Computed values

Formula, Case, Method, Remark, "Zn 2p3/2 core-level binding energy (CLBE, from the surface's pre-adsorption vacuum level, aligned to one measured peak) [eV]"
pristine surface of amorphous InGaZnO4, "surface Zn atom (bonded to 4 O; 1.7 Å below the adsorbate-free surface's top heavy atom) beside reacted ZnEt2 (split into C2H5Zn (on O) and C2H5 (on In)), areal coverage of 0.86 per square nanometer", HSE06 ΔSCF on r²SCAN+rVV10 geometries, "its lab check passed, but had no case like this; one small patch, and a learned potential made the glass; its calibration, in a metal, may not carry over; other products may be lower", 1027.64
hydroxylated wurtzite ZnO(0001) surface with 5.6 OH per nm² in bridge sites, "surface Zn atom (bonded to 4 O, and to O of the adsorbate; 1.1 Å below the adsorbate-free surface's top heavy atom) beside the adsorbed product of the step OH* + CF3COOH → O2CCF3* + H2O, areal coverage of 0.92 per square nanometer", HSE06 ΔSCF on r²SCAN+rVV10 geometries, "its lab check passed, but had no case like this; the slab has an unscreened polarization field; the slab's own field lowers the top's lines by roughly 0.2 eV against the substrate's; its calibration, in a metal, may not carry over; the product may have lower forms", 1024.62